DFT results

Formula & System & Method & Hirshfeld spin population on the 2-butyne ligand & Lowest Hirshfeld spin population on one carbonyl ligand & Highest Hirshfeld spin population on one carbonyl ligand & Hirshfeld spin population on the nitrosyl ligand \\
\hline
gaseous Co(C2Me2)(CO)2(NO)⁺ & doublet, cation of: (2-butyne)dicarbonyl(nitrosyl)cobalt & ωB97X-D3(BJ) & 0.07 & 0.00 & 0.02 & -0.83 \\